With one-shot HSE06 on r2SCAN+rVV10 orbitals and geometries, we obtain for a free-standing (001) film of 6 cation layers cut from monoclinic (P21/c) HfO2 (2×1 cell, bare, doped with 1 Y for Hf and 1 interstitial H per 53 Å² cell, dopants in the outermost cation layer) (remark: not checked against measurements) an Y substitution energy, bixbyite Y2O3 and H2O in, monoclinic HfO2 out of -1.576 eV per Y. Calculations on a free-standing (0001) film of 6 cation layers cut from hexagonal (P-3m1) La2O3 (indexed on a 3.9 × 3.9 × 6.1 Å cell, 2×2 cell, bare, doped with 1 Y for La per 53 Å² cell, dopants in the second cation layer) with r2SCAN+rVV10 (remark: not checked against measurements) yield a solution energy (taking up bixbyite Y2O3 and giving off hexagonal La2O3) of 0.230 eV per Y and a change in vacuum-level discontinuity on dopant incorporation (surface near the dopants minus remote surface) of 0.02 eV.